First-principles data

Compound; Space group; Functional; Hole density of states mass [m_e]; Effective density of valence states at 300 K [per cm³]; Distance to the next valence band [eV]
NbIrSe4; Pmn21; r2SCAN+rVV10; 2.3; 9e+19; 0.00